First-principles data

r2SCAN predicts that Cs₂TlIrF₆ (cesium thallium iridium fluoride) (Fm3̄m) has a formation energy of -2.30 eV/atom.
r2SCAN predicts that Mg3Ir2Ag (P4/mmm) has a DOS(E_F) (with SOC) of 0.30 per eV per atom.